compound, space group, theory, volume [Å³/atom]
InBa₂O₃Cl, P4/nmm, r²SCAN+rVV10, 19.0